DFT results

Within DFT-LDA, a single layer of NbOI₂-type NbOCl₂ (at +2% strain along the halogen-bridged axis with the other axis held, uniform polarization reversal at fixed lattice) (remark: not checked against measurements) is found to have a switching barrier of 1.82 meV per 8-atom cell.